Calculated properties

We ran PBEsol on HSE06 geometries on a Co interstitial (Co(i)) in sapphire (Al2O3) (charge +2, spin 3/2, about Ci symmetry, nucleus: Al with 6 O at 1.83 to 2.01 Å, 3.69 Å from the atom with the most spin, mean of 2 alike) (remark: the sign means little, as η is near 1) and found that its ²⁷Al quadrupolar coupling constant is 2.41 MHz. When Ta incorporated on the Al sublattice (TaAl) in w-AlN (charge +1, spin 1/2, about Cs symmetry, nucleus: Al with 4 N at 1.87 to 1.91 Å, 3.03 Å from the atom with the most spin) is calculated with hybrid DFT (HSE06) (remark: the sign means little, as η is near 1), the ²⁷Al quadrupolar coupling constant is 4.66 MHz and the EFG asymmetry (V_xx − V_yy)/V_zz is 0.96.